{"compound": "ordered Hf₀.₅Zr₀.₅O₂", "space_group": "No. 65", "system": "Na incorporated on the Hf sublattice (Na_{Hf})", "method": "hybrid DFT (HSE06)", "highest stable charge state [e]": 1, "lowest thermodynamically stable charge state [e]": -3}
{"compound": "gas-phase dissociative ionization e⁻ + BBr3(OMe2) → BBr2(OMe2) + Br⁺ + 2 e⁻", "method": "B2GP-PLYP-D3(BJ)//ωB97X-D3(BJ)", "remark": "not checked against measurements", "minimum energy thermochemically required for the reaction at 0 K [eV]": 15.70}
{"compound": "polar orthorhombic (space group No. 29) Hf₀.₅Zr₀.₅O₂ co-substituted with Gd (6.25% of cation sites) and Ti (3.12% of cation sites) plus compensating O-site vacancies (1.56% of O sites)", "system": "zero pressure, single Zr₁₅Hf₁₄Gd₂TiO₆₃ SQS realization, uniform (no nucleation or domain walls) switching via Pbcm with through-plane O displacement past the cations", "method": "r²SCAN+rVV10", "remark": "4f levels left out", "V/N_cation at the transition state [Å³]": 33.33, "calculated energy gap (at the transition state) [eV]": 3.2}
{"compound": "CO/β-Si₃N₄(0001) adsorption system, bare surface", "system": "molecular adsorbate, areal density 0.67 nm⁻²", "method": "ωB97M-V//r²SCAN+rVV10", "remark": "not checked against measurements; the surface is metastable, as it has a lower form", "adsorption energy, defined as E(adsorbate/surface) − E(surface) − E(free adsorbate) [eV]": -1.63}
{"compound": "α-cristobalite SiO₂(101) slab with single (Q3) silanols at a coverage of 4.9 nm⁻²", "system": "Hf atom (in C4H11HfO3; bonded to 3 O, and to 2 O of the surface) of the adsorbed product of the step O-Hf(OEt)3* + H2O → O-Hf(OH)(OEt)2* + EtOH (earlier: Hf(OEt)4 monomer binds at O-H and loses OEt as EtOH), adsorbate coverage of 0.61 per nm²", "method": "r²SCAN ΔSCF on r²SCAN+rVV10 geometries", "remark": "not checked against measurements; the product may have lower forms; less sure for a transition metal in a compound", "core-level Hf 4f7/2 binding-energy shift (relative to Hf bonded to 4 O in gaseous Hf(OEt)4) [eV]": 0.91, "initial-state part of the Hf 4f7/2 shift (relative to Hf bonded to 4 O in gaseous Hf(OEt)4) [eV]": 1.42, "final-state (screening) part of the Hf 4f7/2 shift (relative to Hf bonded to 4 O in gaseous Hf(OEt)4) [eV]": -0.51}
{"compound": "gaseous GeH2Br2", "system": "name: dibromogermane", "method": "ωB97X-D3(BJ)", "Ge Hirshfeld charge [e]": 0.33, "Hirshfeld charge on each H atom [e]": -0.03, "Hirshfeld charge on each Br atom [e]": -0.13}
{"compound": "AlTi4N3", "space_group": "P63/mmc", "system": "r2SCAN structure", "method": "PBEsol + Boltzmann transport with a constant mean free path", "remark": "the same calculation in r2SCAN missed its lab check", "295 K Hall concentration (unsigned, from the mean Hall coefficient) [×10²² cm⁻³]": 2.15, "295 K Hall mobility per nm of MFP [cm²/(V s)]": 0.518}
{"compound": "aqueous equilibrium [NbO(OH)4(H2O)]⁻ + C4H6O6 ⇌ [NbO(C4H4O6)(OH)2]⁻ + 3 H2O", "system": "ligand, in any protonation state: L-tartrate", "method": "r²SCAN-D4/SMD//B3LYP-D4 with no outer waters", "remark": "not checked against measurements, and ωB97M-V/SMD's mean absolute error on binding constants is 8.1 log units", "decadic logarithm of Keq at 25 °C": 13.0}
{"compound": "Al₈Mo₃ intermetallic", "space_group": "No. 12", "system": "Al–Mo vacancy pair, beta = 101°", "method": "RPBE + transition-state theory with r²SCAN vibrations", "remark": "the same calculation in r2SCAN missed its lab check on diffusion in compounds; a lower path may exist; uses lower magnetic states in which it wasn't relaxed; the path runs obliquely to this direction", "log10(D_defect,a / cm² s⁻¹) at 300 °C": -31.3}
{"compound": "hydrogenated amorphous silicon carbonitride (SiCN:H) with 39% H (modelled as Si36N22C28H54)", "system": "reaction Si-N + H2 → Si-H + H-N of one molecule with one Si-N bond, at one 1.77 Å bond picked for a low product, with the attacked Si bonded to 1 H, 1 N and 2 C, and the leaving N to 1 H and 2 Si at angles of 114° and 121° to the bond", "method": "r²SCAN+rVV10", "remark": "this method missed its lab check on reaction energies; the glass is a bond-switching model", "ΔrG at 25 °C and gas partial pressures of 1 bar each [eV]": -0.24, "ΔrG at 400 °C and gas partial pressures of 1 bar each [eV]": 0.23, "ΔrG at 900 °C and gas partial pressures of 1 bar each [eV]": 0.85}
{"compound": "VSi₂ (vanadium silicide)", "space_group": "No. 180", "system": "H interstitial (Hᵢ), minimum-energy configuration, H uptake from H₂ gas", "method": "PBEsol on rescaled r²SCAN geometries", "remark": "not checked against measurements", "solution energy E_sol excluding zero-point energy [eV]": 0.71, "ΔE_sol (with r2SCAN ZPE correction) [eV]": 0.80}
{"compound": "gas-phase reaction ScCp2(tBu) → ScCp2 + tBu", "method": "a collision-limit estimate on ωB97M-V//PBE0-D3(BJ)", "remark": "not checked against measurements", "upper bound on log10(k∞/s⁻¹) at 200 °C": -0.8, "upper bound on log10(k∞/s⁻¹) at 300 °C": 3.0, "upper bound on log10(k∞/s⁻¹) at 400 °C": 5.6}
{"compound": "a-SiN:H ([H] = 20 at.%, cell composition Si₄₄N₆₂H₂₆)", "system": "reaction Si-N + H2O → Si-OH + H-N of one molecule with one Si-N bond, a single typical 1.71 Å bond between the attacked Si (bound to 4 N) and the leaving N (bound to 3 Si, angles to the bond 111° and 131°)", "method": "transition-state theory on r²SCAN+rVV10", "remark": "not checked against measurements; the glass is a bond-switching model; other bonds change too; may be several orders of magnitude too high; the attacked bond doesn't fully break; no tunnelling or back reaction", "decadic logarithm of the rate coefficient in s⁻¹ for a molecule in the site neighbouring the bond at 25 °C": -11.7, "log10 of the reaction rate per bond in s⁻¹ at 25 °C, in equilibrium with the gas at 1 bar": -28.2}
{"compound": "SiH2(NEt2)2 adsorbed on a free sheet of graphene", "system": "coverage 0.77 per nm², intact", "method": "rev-vdW-DF2//r²SCAN+rVV10", "remark": "not checked against measurements", "adsorption energy, defined as E(adsorbate/surface) − E(surface) − E(free adsorbate) [eV]": -0.63}
{"compound": "two-atom system of uncharged Be and Sc in free space", "system": "lowest electronic state found, unrestricted calculation", "method": "scalar-relativistic r²SCAN", "number of unpaired electrons (nα − nβ) at r = 0.7 Å": 1, "number of unpaired electrons (nα − nβ) at r = 0.8 Å": 1, "number of unpaired electrons (nα − nβ) at r = 0.9 Å": 1, "number of unpaired electrons (nα − nβ) at r = 1 Å": 1, "number of unpaired electrons (nα − nβ) at r = 1.1 Å": 1, "number of unpaired electrons (nα − nβ) at r = 1.2 Å": 1}
{"compound": "interstitial H in amorphous In-Ga-O with an In/Ga atomic ratio of 2/1", "system": "averaged over 6 sites with neighbourhood 1 In + 1 Ga", "method": "hybrid DFT (HSE06)", "remark": "a learned potential made the glass; not checked against measurements; in r2SCAN it would probably ionise first at some sites", "minimum one-step diffusion barrier for H hopping between metal neighbors in the -1 charge state [eV]": 0.81}
{"compound": "Si₂H₆(ad) + F(ad) → SiH₃SiH₂(ad) + HF(ad) on TiSi₂(021) (C49 phase, Si termination, a < c < b)", "method": "RPBE//rev-vdW-DF2", "remark": "a lower path, on which other bonds change too, may exist", "ΔE‡ from the separately adsorbed reactants [eV]": 1.31}
{"compound": "clean (111) facet of Cu", "system": "reaction RuO4 → RuO3* + O* at a full inhibitor layer of 1,3-dimethylimidazol-2-ylidene (bound by IMe → C5H7N2* + ½ H2; 3.4 per nm²), supercell area of 1.48 nm²", "method": "r²SCAN+rVV10", "remark": "the inhibitors move aside, over an unknown barrier", "Ru–O distance of the forming or breaking bond in the activated complex [Å]": 2.06, "Ru–Cu distance of the forming or breaking bond in the activated complex [Å]": 2.97, "O–Cu distance of the forming or breaking bond in the activated complex [Å]": 2.05}
{"compound": "low-density non-crystalline InGaZnO₄ (mass density 5.53 g/cm³)", "system": "O atom (bonded to 1 In and 2 Ga; 3.79 Å from the defect) at an O vacancy holding one H (charge +1; as H on metal; the missing O was bonded to 2 In, 1 Ga and 1 Zn; nearest metals Ga at 1.7 Å, Zn at 2.0 Å, In at 2.6 Å, In at 2.9 Å and Ga at 3.2 Å)", "method": "HSE06 on r²SCAN geometries", "remark": "such values missed their lab check; a learned potential made the glass", "NQCC C_Q for ¹⁷O [MHz]": 5.72}
{"compound": "pristine CoSi₂(111) terminated by a complete Si–Co–Si triple layer", "system": "surface Co atom (bonded to 7 Si, and to Cl of the adsorbate; 0.5 Å below the adsorbate-free surface's top heavy atom) beside adsorbed atomic Cl, adsorbate coverage of 0.91 per nm²", "method": "PBEsol ΔSCF on r²SCAN+rVV10 geometries", "remark": "its lab check passed, but had no case like this", "Co 2p3/2 relative binding energy (substrate line set to zero) [eV]": -0.31}
{"compound": "dissociation of adsorbed AlHCl into AlCl* and H* on Al-terminated Al₃Ti(110)", "method": "rev-vdW-DF2", "aluminum-hydrogen distance in the activated complex (bond being broken) [Å]": 2.50, "TS imaginary mode frequency with a frozen slab (absolute value) [1/cm]": 357, "q_Bader(ads) at the TS [e]": -0.97, "ZPE correction to the forward barrier [eV]": -0.06}
{"compound": "non-crystalline Al₂O₃ carrying 7.2 OH per nm² of surface", "system": "surface O atom (bonded to 2 Al; accepting an H bond from O; 2.5 Å below the surface's top heavy atom)", "method": "r²SCAN on r²SCAN+rVV10 geometries", "remark": "one small patch, and a learned potential made the glass; the surface is metastable, as it has a lower form", "net Bader charge of the oxygen atom in the ground state [e]": -1.59, "Bader charge on O in the core-hole state, including the charge of the hole [e]": -0.88}
{"compound": "otherwise H-covered Si(001)-2×1", "system": "band of the symmetric C-H stretch of CH3 bonded to Ge (one mode per cell) at the reacting site after the step SiH3CH3(g) → SiH3* + CH3* (at the two atoms of one dimer (bare Ge and bare Ge)), 2.4 nm² cell", "method": "rev-vdW-DF2", "remark": "the product may have lower forms", "harmonic vibrational wavenumber ν̃ [1/cm]": 2942}
{"compound": "abstraction VOCl₃(g) + H(g) → VOCl₂(g) + HCl(g)", "method": "transition-state theory with Eckart tunneling on ωB97M-V//ωB97X-D3(BJ)", "remark": "not checked against measurements; a lower saddle may exist", "log₁₀ reaction probability per collision (100 °C, high-pressure limit)": -4.0, "log₁₀ reaction probability per collision (200 °C, high-pressure limit)": -3.5, "log₁₀ reaction probability per collision (300 °C, high-pressure limit)": -3.1, "log₁₀ reaction probability per collision (400 °C, high-pressure limit)": -2.8}
{"compound": "180° DW on (100) in o-ZrO₂ (Pca21)", "system": "tetragonal distortion pattern preserved, polar layers offset by half a unit cell, strain perpendicular to the polar axis of 0% along a and -1.5% along b", "method": "LDA on r²SCAN+rVV10 geometries", "remark": "not checked against measurements; the cell's two walls differ", "areal energy density of the domain wall [mJ/m²]": 471}
{"compound": "SiCl(OH)₃⁻(g, loosely bound complex) → Si(OH)₃(g) + Cl⁻(g)", "method": "ωB97M-V//ωB97X-D3(BJ)", "remark": "not checked against measurements; the ion is at best metastable", "dissociation energy at 0 K [eV]": 1.25}
{"compound": "a single Cu adatom on Mo(110) with Si in a quarter of its top layer", "method": "transition-state theory on r²SCAN+rVV10", "remark": "not checked against measurements; the added element's arrangement is assumed; the prefactor is assumed, and may be tenfold off", "rate per path of the adatom exchange mechanism with a surface-layer atom at 25 °C [s⁻¹]": 0.089, "rate per path of the adatom exchange mechanism with a surface-layer atom at 100 °C [s⁻¹]": 46, "rate per path of the adatom exchange mechanism with a surface-layer atom at 250 °C [s⁻¹]": 57000, "rate per path of the adatom exchange mechanism with a surface-layer atom at 400 °C [s⁻¹]": 3e+06}
{"compound": "reaction Ru(tmm)(CO)3* + O* → Ru(CO)3* + CH2C(CH2)CH2O* on Ru(0001) precovered with 10.1 O per nm²", "system": "1.59 nm² cell, tmm: trimethylenemethane", "method": "harmonic transition-state theory on rev-vdW-DF2", "remark": "this method missed its lab check on clean surfaces' barriers; the barrier may be far too high, as the path may not begin at the reactant's lowest pose; the barrier may be too low, as DFT didn't follow the whole path; DFT didn't follow the whole path; may be too fast, as any rise to the separated fragments isn't counted", "log₁₀(k1/s⁻¹), forward step, per site with θ = 1 for each adsorbed reactant, T = 200 °C": -11.1, "log₁₀(k1/s⁻¹), forward step, per site with θ = 1 for each adsorbed reactant, T = 300 °C": -6.9, "log₁₀(k1/s⁻¹), forward step, per site with θ = 1 for each adsorbed reactant, T = 400 °C": -3.9}
{"compound": "two-atom system of uncharged Ag and Sn in free space", "system": "lowest-energy electronic solution found, classical scattering integral over the repulsive part of the pair potential, energy as ECM", "method": "scalar-relativistic LDA", "remark": "not checked against measurements", "momentum-transport cross section for collisions at 100 eV [Å²]": 5.32, "momentum-transport cross section for collisions at 300 eV [Å²]": 3.49, "momentum-transport cross section for collisions at 1000 eV [Å²]": 1.95, "momentum-transport cross section for collisions at 3000 eV [Å²]": 1.07}
{"compound": "ScCl₃ + SiH₂Cl₂ → Sc(SiHCl₂)Cl₂ + HCl (silylation, gas phase)", "method": "CCSD(T)//ωB97X-D3(BJ)", "remark": "not checked against measurements", "ΔrH(298 K) [kJ/mol]": 152.1}
{"compound": "amorphous In-Ga-Zn-O (In:Ga:Zn = 3:1:2)", "system": "In atom (bonded to 5 O; 3.38 Å from the defect) at an O vacancy (charge +2; the missing O was bonded to 3 In and 1 Zn; nearest metals In at 2.4 Å, In at 2.4 Å, In at 2.4 Å, Zn at 2.9 Å and In at 3.2 Å)", "method": "DFT (r2SCAN)", "remark": "such values missed their lab check, which had only other elements; a learned potential made the glass", "¹¹⁵In NQCC (C_Q) [MHz]": 158, "asymmetry ηQ of the quadrupole coupling tensor": 0.47}
{"compound": "wet-etch step in which HCl in water breaks the In-N bond of the InN cluster model In(OH)₂(H₂O)-NHIn(OH)₂(H₂O)", "system": "extra explicit H2O: 3, etchant: 1 mol/L, preassociated, pathway: metal binds incoming ligand first", "method": "LC-ωPBE-D3(BJ)/SMD//B3LYP-D4", "remark": "this method missed its lab check; the metal has fewer neighbors than in many solids, so may react far more easily than its film; the metal may hold too few waters; ωB97M-V's barriers on metals are below measured ones; forms with a further bridge, which can be much lower, were left out", "effective activation Gibbs energy at 25 °C (maximum rise above the lowest preceding minimum, reactants included) [kJ/mol]": 60.1, "log₁₀(k_TST/s⁻¹) per bond (25 °C, [preassociated etchant] = 1 M)": 2.3}